{"formula": "Bi₄MnFe₃O₁₂", "sg": "P1, #1", "xc": "DFT-HSE06", "theoretical density [g/cc]": 7.66, "energy relative to competing phases [meV atom⁻¹]": 27}
{"formula": "CaO2", "sg": "I4/mmm", "xc": "DFT-r2SCAN", "theoretical density [g/cc]": 3.33, "energy relative to competing phases [meV atom⁻¹]": 80, "atomisation energy per atom [eV per atom]": 4.67, "observed": "density 3.23 g/cm³"}